compound  symmetry  case  observed  theory  remark  result
trigonal Sr2Bi2Te5  P-3m1  temperature: 600, bands: hse06, carriers: electrons, doping: 19  -  strained cells' stresses (r2SCAN+rVV10)  -  longitudinal elastic constant cl (input to AMSET) 59 GPa
nevskite (BiSe)  -  -  formation enthalpy = -44 kJ/mol (298.15 K, solution calorimetry)  r2SCAN+rVV10  -  enthalpy of formation -0.4 eV per atom
CaFe2O4  Pnma  -  band gap = 1.9 eV (p-type)  r2SCAN+U  -  calculated band gap 1.9 eV
tetragonal Dy2Ni2Sn  P4/mbm  -  -  r2SCAN  4f moments left out  magnetic moment 0.0 μ_B/atom
Bi2NiO6  P42/mnm  start: HSE06  -  G₀W₀@HSE06  -  G₀W₀(HSE06) fundamental gap 0.67 eV; smallest same-spin direct gap from G0W0 on top of HSE06 0.7 eV; CBM exchange splitting (G0W0, HSE06 starting point) 0.00 eV; valence band edge spin splitting (HSE06+G0W0) 0.00 eV
tetragonal ordered Mg0.25Cd0.75Se  I-42m  carriers: holes  -  PBEsol, with HSE06's band energies  -  percentage of hole resistivity due to acoustic phonon scattering (rounded to the nearest 5%) 10 %; valence-band DOS mass m*_DOS based on HSE06 band energies 1.18 m₀
Ni7PdSi8  P-1  -  -  r2SCAN  -  enthalpy of formation -0.5 eV per atom
tetragonal In2GeTe  I-42d  -  -  PBEsol  -  incompressibility 42 GPa
zincblende BeSe  F-43m  -  -  r2SCAN, at 300 K with vibrations  -  r2SCAN volume at 300 K including vibrational effects 17.42 Å³/atom
Mg16InAl12  I-43m  -  -  phonons alone in r2SCAN, at 300 K  -  electron mean free path λ at 300 K (r2SCAN, with any SOC correction) 14.0 nm; phonon-limited electrical resistivity at 300 K 16.06 uOhm cm
cristobalite-type BAsO4  I-4  -  refractive index = 1.68 (tetragonal, at 589 nm)  HSE06, on the structure from r2SCAN, of the electrons alone, at long wavelengths  -  optical birefringence from the HSE06 hybrid functional 0.010; refractive index n (HSE06) 1.663
tetragonal BeCdSi2As4  I-4  -  -  TASK  -  calculated TASK band gap indirectness (E_dir − Eg) 0.09 eV